Q: What does r²SCAN give for Si at the Σ5 (001) twist boundary in face-centred cubic Al (Al-site substitution at the loosest site, GB area per solute 0.80 nm²) (remark: this method missed its lab check)?
A: The energy of the segregated solute minus that of the solute on a substitutional site in bulk Al is 0.05 eV.